Calculated properties

V$_2$Mn$_3$CoSi$_2$ (No. 160), Ni-for-Co substitution, 1 out of 4; r2SCAN+rVV10; mean density of states in a window of roughly ±0.4 eV centred on E$_F$: 0.469 states/eV per atom
HfTaVSi6 (P2); WC; mean density of states in a window of roughly ±0.4 eV centred on E$_F$: 0.293 states/eV per atom
Sc2RuZn2 (I4/mmm), In substituting for Zn, 1 in 10; HSE06; mean density of states in a window of roughly ±0.4 eV centred on E$_F$: 0.303 states/eV per atom
La$_3$Co (No. 62); r2SCAN+SOC; mean density of states in a window of roughly ±0.4 eV centred on E$_F$: 1.061 states/eV per atom
TaCuAl$_6$ (No. 123); HSE06; mean density of states in a window of roughly ±0.4 eV centred on E$_F$: 0.425 states/eV per atom
Pd$_4$In$_3$Al (No. 146), neutral Pd-on-Al antisite, 32-atom supercell; vdW-DF-cx; mean density of states in a window of roughly ±0.4 eV centred on E$_F$: 0.384 states/eV per atom
Ti$_2$Si$_3$Nb$_2$C$_7$ (No. 8), W-for-Nb substitution (site 2 of 2), 1 out of 6; r2SCAN+SOC; mean density of states in a window of roughly ±0.4 eV centred on E$_F$: 0.291 states/eV per atom
Ta$_5$Si$_3$ (No. 69), In-for-Si substitution (10-fold site), 1 out of 12; HSE06; mean density of states in a window of roughly ±0.4 eV centred on E$_F$: 0.273 states/eV per atom
UAsS (No. 129); PBEsol; mean density of states in a window of roughly ±0.4 eV centred on E$_F$: 1.599 states/eV per atom; spin polarization around the Fermi energy: 69.03 %; maximum spin magnetic moment on a single atom: 1.870 μ_B [measured: ordered moment 1.14 μB (for U, neutron diffraction)]
Zr$_2$Ge$_3$SiN$_8$ (No. 44), neutral missing Zr atom, 28-atom supercell; PBEsol; mean density of states in a window of roughly ±0.4 eV centred on E$_F$: 0.504 states/eV per atom
Hf2Zr3Se7Te3 (P1), As substituting for Se (site 4 of 7), 1 in 14; rev-vdW-DF2; mean density of states in a window of roughly ±0.4 eV centred on E$_F$: 0.191 states/eV per atom
Sc6PdSi2 (P31m), neutral Pd-on-Sc antisite (4-fold site), 27-atom cell; LDA; mean density of states in a window of roughly ±0.4 eV centred on E$_F$: 1.156 states/eV per atom